Calculated properties

Compound; System; Functional; Remark; Result
stack of SiO2 on relaxed Si0.5Ge0.5(001); interface 1; HISS; "one small model of the interface; the alloy is an ordered stand-in; the same calculation in HSE06 missed its lab check"; "valence band offset (VBM of Si0.5Ge0.5 less that of amorphous SiO2) 4.83 eV; conduction band offset (CBM of amorphous SiO2 less that of Si0.5Ge0.5) 2.53 eV"
bare Mo(110); "reaction MoCp2H2 → C10H11Mo* + H* (by C-H scission; MoCp2H2 = bis(cyclopentadienyl)dihydridomolybdenum), 1.12 nm² cell"; r2SCAN+rVV10; "this method missed its lab check on barriers; the adsorbed molecule has a nearly broken bond"; activation barrier (from the adsorbed state) 0.50 eV